Calculated properties

SmRh6As4 in P-6m2
functional: r²SCAN
remark: 4f moments left out
net magnetic moment: 0.0 μB per atom

SiGe:Ga (39% Ge, N_Ga = 10^19.33 cm⁻³, T_growth = 900 °C)
functional: VASP (PBEsol)
remark: in holes, at the solubility limit
log10 of the doping limit per cm³: 20.56

Sr2GaSbO6 in Fm-3m
functional: HSE
calculated least direct gap: 2.90 eV

Σ = 5 (310) CSL boundary in Ir with S and Y segregants
functional: GGA-PBE
boundary energy: -2.15 J/m²
segregation energy: -2.78 eV per solute
embrittling potency: 1.40 eV per solute
segregation energy of the least bound solute: -2.44 eV